Compound, Symmetry, Case, experimental value, Functional, Result
HfTaNb4N6, Pm, -, -, r²SCAN, length of lattice vector a 2.994 Å; b-axis lattice constant 5.563 Å; length of lattice vector c 7.918 Å; ρ 10.45 g/cm³; mean nearest-neighbour (NN) spacing 2.197 Å; interaxial angle β in the conventional cell 100.9 degrees
Ge₂As₂Te₅, "P-3m1, #164", +1.6% biaxial strain in the (0001) plane, "unstrained Ge2As2Te5 (trigonal, P-3m1): a = 4.084, c = 17.01 Å, density = 6.3 g/cm³ (X-ray density)", rev-vdW-DF2, length of lattice vector a 4.217 Å; length of lattice vector c 16.38 Å; ρ 6.142 g/cm³; mean nearest-neighbour (NN) spacing 2.935 Å; minimum first-shell distance around As 2.876 Å; longest As–neighbour distance in the first coordination sphere 3.045 Å